DFT results

Task: estimate the HSE06 result for Nb₂Rh₂TlSb (I-42d).
Answer: crystal density 10.23 g cm⁻³, mean NN distance 2.632 Å, a 6.153 Å, length of lattice vector c 12.30 Å and average Tl-site bond length (10 nearest neighbors) 2.930 Å

Task: estimate the PBEsol result for Cr₃CP (Cmcm) (antiferromagnetic order between adjacent (100) planes).
Answer: crystal density 6.496 g cm⁻³ and mean NN distance 1.999 Å

Q: What does r2SCAN give for CaPdAgSn₂ (C2)?
A: The crystal density is 6.845 g cm⁻³, the mean NN distance is 2.792 Å, the a is 6.280 Å, the lattice parameter b is 21.32 Å, the length of lattice vector c is 5.972 Å and the ∠(a, c) of the conventional cell is 116.5 °.

Q: What does r2SCAN give for Ga₄Al₃Sb₂As₅ (Imm2)?
A: The crystal density is 4.731 g cm⁻³, the mean NN distance is 2.497 Å, the a is 4.114 Å, the lattice parameter b is 4.115 Å, the length of lattice vector c is 40.56 Å and the average Sb-site bond length (4 nearest neighbors) is 2.609 Å.

Q: What does rev-vdW-DF2 give for Cr₂Te₂BrI (Pmm2) (antiferromagnetic order between adjacent (110) planes)?
A: The crystal density is 5.641 g cm⁻³ and the mean NN distance is 2.650 Å.

Task: estimate the r2SCAN result for In₅Ga₃N₈ (C222).
Answer: crystal density 8.070 g cm⁻³, mean NN distance 2.161 Å, a 6.415 Å, lattice parameter b 8.941 Å, length of lattice vector c 6.424 Å and average In-site bond length (6 nearest neighbors) 2.298 Å

Q: What does HSE06 give for CsCN (R3m)?
A: The crystal density is 3.361 g cm⁻³, the mean NN distance is 1.867 Å, the a is 5.870 Å, the length of lattice vector c is 7.895 Å and the average Cs-site bond length (8 nearest neighbors) is 3.441 Å.
In experiments on CsCN (Pm-3m), the density is 3.34 g/cm³.

Task: estimate the PBEsol result for TiRuNiSi3 (Pm).
Answer: crystal density 6.257 g cm⁻³, mean NN distance 2.372 Å, a 4.878 Å, lattice parameter b 3.718 Å, length of lattice vector c 8.680 Å and ∠(a, c) of the conventional cell 100.2 °

Q: What does PBEsol give for Cs₂La₂OSe₃ (P3m1)?
A: The crystal density is 5.460 g cm⁻³, the mean NN distance is 2.974 Å, the a is 4.182 Å, the length of lattice vector c is 15.99 Å and the average O-site bond length (3 nearest neighbors) is 2.578 Å.

Q: What does r2SCAN give for La₂CuAu₃In₄ (P-4m2)?
A: The crystal density is 9.772 g cm⁻³, the mean NN distance is 2.858 Å, the a is 4.596 Å, the length of lattice vector c is 11.19 Å and the mean distance between the In site and its first-shell neighbors is 2.720 Å.

Task: estimate the r2SCAN result for BaGeV₂O₈ (P-3m1).
Answer: crystal density 4.036 g cm⁻³, mean NN distance 1.806 Å, a 5.422 Å, length of lattice vector c 7.109 Å and average Ge-site bond length (6 nearest neighbors) 1.868 Å

Q: What does r2SCAN give for CaPbTeO₆ (P312)?
A: The crystal density is 6.175 g cm⁻³, the mean NN distance is 2.016 Å, the a is 5.423 Å, the length of lattice vector c is 4.972 Å and the average Ca-site bond length (6 nearest neighbors) is 2.412 Å.

Q: What does PBEsol give for Ag4Mg5Al (P4/mmm)?
A: The crystal density is 5.341 g cm⁻³ and the mean NN distance is 2.862 Å.

Task: estimate the PBEsol result for Fe2Co2In (R-3m).
Answer: crystal density 9.165 g cm⁻³, mean NN distance 2.438 Å, a 4.088 Å, length of lattice vector c 12.94 Å and average In-site bond length (14 nearest neighbors) 2.710 Å

Q: What does r2SCAN give for PbTiSe₃ (Pm-3m)?
A: The crystal density is 6.553 g cm⁻³, the mean NN distance is 2.705 Å, the a is 4.996 Å and the average Se-site bond length (2 nearest neighbors) is 2.498 Å.

Task: estimate the HSE06 result for CaBi₂SnO₆ (P-6m2).
Answer: crystal density 7.178 g cm⁻³, mean NN distance 2.151 Å, a 3.805 Å, length of lattice vector c 12.41 Å and average Sn-site bond length (5 nearest neighbors) 2.089 Å

Task: estimate the r2SCAN result for Ti₈NiCd₃ (P4/mmm).
Answer: crystal density 6.227 g cm⁻³, mean NN distance 2.772 Å, a 2.872 Å, length of lattice vector c 25.19 Å and average Cd-site bond length (12 nearest neighbors) 3.035 Å

Task: estimate the r2SCAN result for MoCr₄Mg (F-43m).
Answer: crystal density 6.938 g cm⁻³, mean NN distance 2.532 Å, a 6.799 Å and average Mg-site bond length (16 nearest neighbors) 2.849 Å

Task: estimate the PBEsol result for CdHg₄S₃Te₂ (Imm2).
Answer: crystal density 7.290 g cm⁻³, mean NN distance 2.616 Å, a 4.356 Å, lattice parameter b 4.358 Å, length of lattice vector c 30.38 Å and average Hg-site bond length (4 nearest neighbors) 2.657 Å

Q: What does r2SCAN give for HfZrSbAs (P6₃mc)?
A: The crystal density is 8.787 g cm⁻³ and the mean NN distance is 2.735 Å.

Q: What does r2SCAN give for B4PNSb2 (Pmm2)?
A: The crystal density is 5.233 g cm⁻³, the mean NN distance is 2.008 Å, the a is 3.341 Å, the lattice parameter b is 3.343 Å, the length of lattice vector c is 9.423 Å and the average N-site bond length (4 nearest neighbors) is 1.866 Å.

Task: estimate the HSE06 result for BaSr₂MgBi₂O (I4mm).
Answer: crystal density 5.654 g cm⁻³, mean NN distance 2.739 Å, a 4.922 Å, length of lattice vector c 18.69 Å and mean distance between the Bi site and its first-shell neighbors 3.640 Å

Task: estimate the r2SCAN result for Rb₃MnCl₅ (I4/mcm).
Answer: crystal density 2.897 g cm⁻³, mean NN distance 2.787 Å, a 8.781 Å, length of lattice vector c 14.53 Å and mean distance between the Rb site and its first-shell neighbors 3.480 Å

Q: What does r2SCAN give for BaCuSn3 (I4mm)?
A: The crystal density is 6.863 g cm⁻³, the mean NN distance is 2.866 Å, the a is 4.950 Å, the length of lattice vector c is 11.00 Å and the average Cu-site bond length (5 nearest neighbors) is 2.694 Å.